Computed values

Within r2SCAN, a neutral Ag vacancy in AgMnBr3 (space group C2/m) (30-atom cell, from the pure elements) (remark: doubtful: it includes the strain energy of another functional's geometry) is found to have a ΔE_f of 0.58 eV. A neutral Nb vacancy in NbPd6Cu (space group P4/mmm) (32-atom cell, from the pure elements) was studied in r2SCAN, where its ΔE_f equals 3.48 eV. Within SevenNet-l3i5 (machine-learned potential), neutral Ag on the Al site (next to 4 Ag, 4 Al and 4 Mn) in Mn₂AgAl₃ (space group P4/mmm) (24-atom cell, from the pure elements) is found to have a ΔE_f of 0.87 eV. Within r2SCAN, a neutral vacant Sc site (site 3 of 3) in Sc₅BiTe₄ (space group Immm) (30-atom cell, from the pure elements) is found to have a ΔE_f of -0.18 eV. Within PET-OMAD-S (machine-learned potential), a neutral vacant Sn site (next to 2 Se and 4 Te) in Sn₂Ge₅Se₃Te₄ (space group P1) (28-atom cell, from the pure elements) is found to have a ΔE_f of 0.73 eV. Within r2SCAN, neutral W on the Mo site (site 3 of 3) in W₇Mo₅ (space group Cmmm) (24-atom cell, W-rich) is found to have a ΔE_f of 0.00 eV. Within r2SCAN+rVV10, a neutral vacant Ag site (5-fold site) in Ca₂Ag₃Ga₄Al (space group P-4m2) (30-atom cell, from the pure elements) is found to have a ΔE_f of 0.87 eV. A neutral Li interstitial in Cu4TiTe4 (space group I-42m) (36-atom cell, from the pure elements) was studied in PBEsol, where its ΔE_f equals -0.44 eV. Within r2SCAN+D3(BJ), a neutral H interstitial in MgCdZn₄S₆ (space group P3m1) (36-atom cell, from the pure elements) (remark: doubtful: it includes the strain energy of another functional's geometry) is found to have a ΔE_f of 2.38 eV. Within mBEEF, a neutral vacant W site (site 1 of 2) in W₂Ru₃Co₃ (space group P-6m2) (24-atom cell, from the pure elements) (remark: doubtful: it includes the strain energy of another functional's geometry) is found to have a ΔE_f of 2.63 eV. Within PET-OMat-S (machine-learned potential), neutral Al on the Zr site in Zr₃IrRhNiAl₃ (space group P3) (27-atom cell, from the pure elements) is found to have a ΔE_f of 0.86 eV. Within PBEsol, a neutral In-on-Cu antisite in CuInTe2 (space group R3m) (28-atom cell, from the pure elements) is found to have a ΔE_f of 0.79 eV. A neutral vacant N site (site 5 of 5) in Ta₂W₄CN₅ (space group P3m1) (48-atom cell, from the pure elements) was studied in PBEsol, where its ΔE_f equals 3.60 eV. Neutral Se on the S site (site 3 of 5) in CdZn₅S₅Se (space group Cm) (36-atom cell, from the pure elements) was studied in PBEsol, where its ΔE_f equals 0.31 eV. Within MACE-MPA-0 (machine-learned potential), a neutral Co vacancy in Ti3WCo2 (space group P4/mmm) (24-atom cell, from the pure elements) is found to have a ΔE_f of 1.90 eV. Within r2SCAN, neutral Al on the Pt site in Ba₂Pt₆AlP (space group R-3m) (30-atom cell, from the pure elements) is found to have a ΔE_f of 0.45 eV.